First-principles data

Within r2SCAN meta-GGA, ThAsO4Cl in C2/m, No. 12 is found to have a first-neighbor distance r(As–O) of 1.66 Å, a first-neighbor distance r(Th–O) of 2.27 Å and a first-neighbor distance r(Th–Cl) of 2.84 Å.

Within r2SCAN meta-GGA, YInO3 in Pnma is found to have a mean Bader effective charge Q_B of Y of 2.24 e, a mean Bader effective charge Q_B of In of 1.94 e and a mean Bader effective charge Q_B of O of -1.39 e.